{"compound": "low-density amorphous structure of InGaZnO4 at 5.53 grams per cubic centimetre", "system": "Zn atom (bonded to 5 O at 1.90 to 2.27 Å), defect-free, quenched sample 4", "method": "LAK on r2SCAN geometries", "remark": "such values missed their lab check; a learned potential made the glass", "quadrupole coupling C_Q of ⁶⁷Zn [MHz]": -21.8}
{"compound": "amorphous In-Ga-Zn oxide (In:Ga:Zn = 2:1:1)", "system": "Zn atom (bonded to 4 O; 3.43 Å from the defect) at an O vacancy (charge +2; the missing O was bonded to 3 In and 1 Zn; nearest metals In at 2.2 Å, In at 2.6 Å, Zn at 2.7 Å, In at 2.7 Å and In at 3.3 Å)", "method": "HSE06 on r2SCAN geometries", "remark": "such values missed their lab check; a learned potential made the glass; includes a lasting rearrangement of the glass", "quadrupole coupling C_Q of ⁶⁷Zn [MHz]": 10.8}
{"compound": "a-InGaZnO (In:Ga:Zn = 1:3:6)", "system": "Zn atom (bonded to 5 O; 3.98 Å from the defect) at interstitial H (charge -1; as a hydroxyl; nearest metals Zn at 2.4 Å, Zn at 2.5 Å, Ga at 2.8 Å, Ga at 2.9 Å and Zn at 2.9 Å)", "method": "r²SCAN", "remark": "such values missed their lab check; a learned potential made the glass; it may ionize in a larger cell; metals trap two of the electrons, and in HSE06 such forms are almost never as stable as charge +1", "quadrupole coupling C_Q of ⁶⁷Zn [MHz]": -10.4, "field-gradient asymmetry η": 0.83}
{"compound": "amorphous In-Ga-Zn oxide (In:Ga:Zn = 2:1:3)", "system": "Zn atom (bonded to 4 O; 3.91 Å from the defect) at interstitial H (charge -1; as a hydroxyl; nearest metals Ga at 2.4 Å, Zn at 2.5 Å, Zn at 2.5 Å, In at 2.5 Å and Zn at 2.6 Å)", "method": "r²SCAN", "remark": "such values missed their lab check; a learned potential made the glass; it may ionize in a larger cell; metals trap two of the electrons, and in HSE06 such forms are almost never as stable as charge +1; includes a lasting rearrangement of the glass", "quadrupole coupling C_Q of ⁶⁷Zn [MHz]": 17.1, "field-gradient asymmetry η": 0.77}
{"compound": "a-InGaZnO (In:Ga:Zn = 1:3:2)", "system": "Zn atom (bonded to 4 O; 3.60 Å from the defect) at an O vacancy holding two H (charge 0; as two H on metals; the missing O was bonded to 2 Ga and 1 Zn; nearest metals Ga at 1.7 Å, Zn at 2.0 Å, Ga at 2.0 Å, Ga at 3.1 Å and In at 3.4 Å)", "method": "r²SCAN", "remark": "such values missed their lab check; a learned potential made the glass", "quadrupole coupling C_Q of ⁶⁷Zn [MHz]": 24.0, "field-gradient asymmetry η": 0.28}
{"compound": "a-InGaZnO (In:Ga:Zn = 1:1:4)", "system": "Zn atom (bonded to 4 O; 3.89 Å from the defect) (the higher in coupling of 2 such) at an O vacancy holding one H (charge -1; as H on metal; the missing O was bonded to 1 In and 3 Zn; nearest metals Ga at 1.5 Å, In at 1.8 Å, Zn at 2.5 Å, Zn at 2.6 Å and Zn at 3.3 Å)", "method": "LAK on r2SCAN geometries", "remark": "such values missed their lab check; a learned potential made the glass; metals trap two of the electrons, and in HSE06 such forms are almost never as stable as charge +1", "quadrupole coupling C_Q of ⁶⁷Zn [MHz]": -21.8}
{"compound": "a-InGaZnO (In:Ga:Zn = 3:1:2)", "system": "Zn atom (bonded to 4 O at 1.92 to 1.99 Å), defect-free, quenched sample 7", "method": "r2SCAN with semicore states", "remark": "such values missed their lab check; a learned potential made the glass", "quadrupole coupling C_Q of ⁶⁷Zn [MHz]": 9.5}
{"compound": "a-GaZnO (Ga:Zn = 1:1)", "system": "Zn atom (bonded to 4 O at 1.93 to 2.04 Å), defect-free, quenched sample 2", "method": "r²SCAN", "remark": "such values missed their lab check; a learned potential made the glass", "quadrupole coupling C_Q of ⁶⁷Zn [MHz]": 13.2, "field-gradient asymmetry η": 0.40}
{"compound": "a-InGaZnO (In:Ga:Zn = 5:1:6)", "system": "Zn atom (neighbours O at 1.91, 1.93, 1.97 and 2.33 Å; nearest metal Zn at 2.84 Å; 2.9 Å from the defect) at interstitial H (charge +1; as a hydroxyl; nearest metals Zn at 2.6 Å, In at 2.7 Å, In at 2.7 Å, In at 2.9 Å and Zn at 2.9 Å)", "method": "r²SCAN", "remark": "such values missed their lab check; a learned potential made the glass", "quadrupole coupling C_Q of ⁶⁷Zn [MHz]": 31.0, "field-gradient asymmetry η": 0.72}
{"compound": "amorphous In-Ga-Zn oxide (In:Ga:Zn = 2:2:1)", "system": "Zn atom (bonded to 4 O at 1.91 to 2.06 Å), defect-free, quenched sample 5", "method": "r²SCAN", "remark": "such values missed their lab check; a learned potential made the glass", "quadrupole coupling C_Q of ⁶⁷Zn [MHz]": 14.9, "field-gradient asymmetry η": 0.46}
{"compound": "a-InGaZnO (In:Ga:Zn = 5:1:3)", "system": "Zn atom (bonded to 5 O at 1.99 to 2.28 Å), defect-free, quenched sample 1", "method": "r²SCAN", "remark": "such values missed their lab check; a learned potential made the glass", "quadrupole coupling C_Q of ⁶⁷Zn [MHz]": 17.6, "field-gradient asymmetry η": 0.26}
{"compound": "a-InZnO (In:Zn = 2:1)", "system": "Zn atom (bonded to 4 O; to 5 O without the defect; 3.62 Å from the defect) at interstitial H (charge -1; as H on metal; nearest metals Zn at 1.6 Å, In at 2.1 Å, In at 3.1 Å, In at 3.6 Å and Zn at 3.6 Å)", "method": "r²SCAN", "remark": "such values missed their lab check; a learned potential made the glass; usually not the lowest form at this charge", "quadrupole coupling C_Q of ⁶⁷Zn [MHz]": 31.3, "field-gradient asymmetry η": 0.47}
{"compound": "a-InZnO (In:Zn = 1:3)", "system": "Zn atom (bonded to 4 O; 3.40 Å from the defect) at interstitial H (charge -1; as a hydroxyl; nearest metals Zn at 2.4 Å, In at 2.5 Å, Zn at 2.6 Å, In at 2.6 Å and Zn at 2.8 Å)", "method": "r²SCAN", "remark": "such values missed their lab check; a learned potential made the glass; metals trap two of the electrons, and in HSE06 such forms are almost never as stable as charge +1; includes a lasting rearrangement of the glass", "quadrupole coupling C_Q of ⁶⁷Zn [MHz]": -15.2, "field-gradient asymmetry η": 0.72}
{"compound": "a-GaZnO (Ga:Zn = 1:2)", "system": "Zn atom (bonded to 4 O; 3.72 Å from the defect) at an O vacancy (charge 0; the missing O was bonded to 2 Ga and 1 Zn; nearest metals Ga at 1.6 Å, Ga at 1.6 Å, Zn at 2.9 Å, Zn at 3.4 Å and Zn at 3.4 Å)", "method": "HSE06 on r2SCAN geometries", "remark": "such values missed their lab check; a learned potential made the glass; includes a lasting rearrangement of the glass", "quadrupole coupling C_Q of ⁶⁷Zn [MHz]": 18.7}
{"compound": "a-InZnO (In:Zn = 1:2)", "system": "Zn atom (bonded to 5 O; to 4 O without the defect; 2.74 Å from the defect) at interstitial H (charge -1; as a hydroxyl; nearest metals Zn at 2.3 Å, Zn at 2.6 Å, Zn at 2.6 Å, Zn at 2.6 Å and Zn at 2.7 Å)", "method": "LAK on r2SCAN geometries", "remark": "such values missed their lab check; a learned potential made the glass; it may ionize in a larger cell; metals trap two of the electrons, and in HSE06 such forms are almost never as stable as charge +1", "quadrupole coupling C_Q of ⁶⁷Zn [MHz]": 21.0}
{"compound": "a-InGaZnO (In:Ga:Zn = 4:2:3)", "system": "Zn atom (bonded to 4 O at 1.87 to 2.03 Å), defect-free, quenched sample 3", "method": "r²SCAN", "remark": "such values missed their lab check; a learned potential made the glass", "quadrupole coupling C_Q of ⁶⁷Zn [MHz]": -17.3, "field-gradient asymmetry η": 0.71}